compound & space group & method & remark & result \\
\hline
ordered Cd$_{0.2}$Zn$_{0.8}$Se & #160 & r²SCAN & - & frequency of the lowest Γ-point optical mode (negative values denote imaginary frequencies) 30.69 cm⁻¹ \\
SrZnGa2O5 & C2 & r²SCAN & without LO-TO splitting & highest phonon wavenumber at q = 0 (without LO–TO splitting) 780 cm⁻¹ \\
Nb$_{3}$RuCN$_{3}$ & #6 & PBEsol & - & atomic volume 11 Å3/atom \\
MnCo$_{2}$Al$_{4}$ & #166 & LDA & not the ground state & DOS within ~0.2 eV of E$_{F}$ 0.453 states/eV per atom; spin polarisation of the electronic states near the Fermi level -15.50 %; max. atomic spin moment m$_{s}$ 2.566 μ_B \\